{"compound": "LiMnF3", "space_group": "P6322", "method": "PBE+U", "remark": "not the ground state; doubtful: it includes the strain energy of another functional's geometry", "total-energy difference E − E_Pccn [meV atom⁻¹]": 4.05}